r2SCAN predicts that interstitial vanadium diffusion in rutile germanium dioxide (P4_2/mnm, tetragonal) (path: the lowest for long-range travel along one line, charge +2) (remark: the supercell may bias an open shell's anisotropy; not checked against measurements) has a slope of the migration barrier with tensile biaxial strain in the (001) plane of -36 meV/%, a slope of the migration barrier with tensile strain under uniaxial stress along [100] (minimum over orientations) of -66 meV/% and a slope of the migration barrier with tensile strain under uniaxial stress along [100] (maximum over orientations) of 47 meV/%.
r2SCAN with semicore states gives a Ga atom (bonded to 4 O at 1.80 to 1.92 Å) in amorphous Ga-Zn mixed oxide with a molar Ga-to-Zn ratio of 5:1 (no defects, quench #5) (remark: such values missed their lab check; a learned potential made the glass) a quadrupole coupling C_Q of ⁷¹Ga of 20.0 MHz.
DD-r2SCAN predicts that F(O)–Mg(Si) in α-quartz silica (net magnetization 1 μB (q = +2), 0 μB (q = +1)) (remark: it has rearranged away from the named sites) has a transition level above valence band (+2/+1) of 2.27 eV and a transition level below conduction band (+2/+1) of 8.31 eV.
HSE06 gives Sb(Ge)–Vac(Ge) in diamond-cubic germanium (Fd-3m, cubic) (at the measured lattice, charge 0, spin 1/2, about Cs symmetry, nucleus: Ge with 3 Ge at 2.47 Å, with the most spin) (remark: the isotropic part lacks core polarization) a principal ⁷³Ge hyperfine value (smallest in size) of -150 MHz, a principal ⁷³Ge hyperfine value (middle in size) of -150 MHz and a principal ⁷³Ge hyperfine value (largest in size) of -210 MHz.
r2SCAN with a full core hole predicts that the mean spectrum of 56 random O atoms in amorphous oxide with a metal composition of In:Ga:Zn = 5:1:6 (no defects present, broadening width 1 eV, energy scale anchored to the peak measured in ZnO) (remark: not checked against measurements; a learned potential made the glass) has a peak cross-section of the O K-edge absorption (1st of 2 peaks) of 0.91 Mb and a peak cross-section of the O K-edge absorption (2nd of 2 peaks) of 0.74 Mb.
transition-state theory on HSE06-D3(BJ)//r2SCAN+rVV10 with a CCSD(T) cluster correction predicts that the etch step (*N)2(*NH)SiF + HF(g) + NH3(g) → (*N)(*NH)SiF2 + *NH + NH3(g) (HF breaking the Si-N back bond (to *N), with NH3 as the proton's relay) on β-Si3N4(0001) surface with 6.0 OH groups and 6.0 NH groups per nm² (1.50 nm² supercell) (remark: r2SCAN+rVV10 missed its lab check on barriers; a proton is already shared or passed in the adsorbed state; the products lie above the transition state; the surface is metastable, as it has a lower form) has a log10 of the rate constant of crossing the barrier in s⁻¹ (from the adsorbed state, 25 °C) of -6.0, a log10 of the rate constant of crossing the barrier in s⁻¹ (from the adsorbed state, 250 °C) of 2.3 and a log10 of the rate constant of crossing the barrier in s⁻¹ (from the adsorbed state, 600 °C) of 6.8.
HSE06 predicts that P(i) in c-boron arsenide (net charge +1 e) (remark: from a small supercell, whose images affect the defect strongly) has a distance from P to As (the 3rd nearest As) of 2.70 Å, a stretching force constant between P and As (the 3rd nearest As) of 4.5 eV/Å², a distance from P to B (the 4th nearest B) of 2.74 Å and a stretching force constant between P and B (the 4th nearest B) of 0.3 eV/Å².
ωB97X-D3(BJ) predicts that gaseous SiBr3SCH3 has a dipole moment of 1.94 D.